{"formula": "clean TiN(100) surface", "case": "reaction RuCp2 → C10H9Ru* + H* (by C-H scission, with the H going to the surface's N; RuCp2 = bis(cyclopentadienyl)ruthenium) at a full inhibitor layer of butanal (bound by butanal → C4H7O* + ½ H2; 5.6 per nm²), 1.78 nm² cell", "xc": "r2SCAN+rVV10", "remark": "a spectator ligand has slipped on or left its metal; an unconfirmed saddle; the inhibitors move aside, over an unknown barrier", "Bader net atomic charge of the reacting Ti at the saddle point [e]": 1.91, "Bader net atomic charge of the reacting N at the saddle point [e]": -1.69, "Bader net atomic charge of the reacting C at the saddle point [e]": -0.45, "Bader net atomic charge of the reacting H at the saddle point [e]": 0.39}